1. junction between In0.5Al0.125Ga0.375As and Al0.0625Ga0.9375As0.1875Sb0.8125 on In0.375Al0.625As(001): HSE06 + spin-orbit coupling band offset CBM(Al0.0625Ga0.9375As0.1875Sb0.8125) − CBM(In0.5Al0.125Ga0.375As) 0.634 eV, band offset VBM(In0.5Al0.125Ga0.375As) − VBM(Al0.0625Ga0.9375As0.1875Sb0.8125) -0.781 eV, calculated Eg(In0.5Al0.125Ga0.375As) 0.874 eV, calculated Eg(Al0.0625Ga0.9375As0.1875Sb0.8125) 0.726 eV
2. junction between InxAl1−xP (x = 0.6875) and InxAl1−xP (x = 0.5) on In0.25Ga0.75As(001): HSE06 + spin-orbit coupling band offset CBM(In0.5Al0.5P) − CBM(In0.6875Al0.3125P) -0.118 eV, band offset VBM(In0.6875Al0.3125P) − VBM(In0.5Al0.5P) 0.0611 eV, calculated Eg(In0.6875Al0.3125P) 2.09 eV, calculated Eg(In0.5Al0.5P) 2.03 eV